Simulation summary

r2SCAN with semicore states predicts that an O atom (bonded to 1 In and 2 Ga at 1.83 to 2.30 Å) in InGaZnO<sub>4</sub> (amorphous, low density, 5.53 g/cm³) (quenched sample no. 6, free of defects) (remark: such values missed their lab check; a learned potential made the glass) has a ¹⁷O quadrupole coupling constant (C_Q) of -4.57 MHz.